OH-terminated amorphous SiO₂ (4.1 OH nm⁻²), bis(ethylcyclopentadienyl)ruthenium adsorbed on a full inhibitor layer of butyl(dimethylamino)dimethylsilane (bound by SiMe2(nBu)(NMe2) + H* → SiC6H15* + C2H7N; 2.1 per nm²), less one molecule per cell,, in-plane cell area 1.45 nm² by HSE06-D3(BJ)//r2SCAN+rVV10 (remark: not checked against measurements; one patch of a glass that a learned potential made; the slab has a lower form) -> non-dissociative adsorption energy (negative if bound) -1.17 eV